Calculated properties

| Formula | Symmetry | Case | Method | Remark | Result |
|---|---|---|---|---|---|
| Ta₂WMo₂ | Fmmm, No. 69 | +1.5% biaxial strain parallel to (001) | EAM (force field) | - | E_strain 8.946 meV/atom; ⟨σ∥⟩ (tension positive) 5.622 GPa |
| NbWS₃Se | P3m1, No. 156 | - | LAK | doubtful: the average over energy may be far from the value at the Fermi level itself, and can even change the other way | density of electronic states g(E) within roughly 0.2 eV on either side of the Fermi level 0.440 states/eV per atom |
| pyrochlore Lu₂Zr₂O₇ | - | - | DFT-PBEsol | - | Poisson's ratio from the Hill-averaged bulk and shear moduli 0.280; aggregate compressional wave velocity VP 6.244 km/s; vt (polycrystal) 3.451 km/s; elastic-constant Debye temperature TD 492.1 K |
| Pt2Co2SiGe3 | Pm | - | DFT (r2SCAN) | doubtful: it includes the strain energy of another functional's geometry | formation enthalpy -0.4 eV/atom |
| Ti3WIrCu5 | Amm2 | at 6 GPa | DFT (LDA) | - | V/N 13 Å^3/atom |
| AlCu2InO4 | P-3m1 | - | DFT-PBEsol | doubtful | hole effective mass mh* harmonically averaged over directions 1.204 m_0 |
| Pb₂ZrTiO₆ | I4mm, No. 107 | - | DFT (r2SCAN) | - | V/N 14 Å^3/atom |
| PbSiAs₂ | R3m, No. 160 | - | PBE+D3(BJ) | - | formation enthalpy 0.2 eV/atom |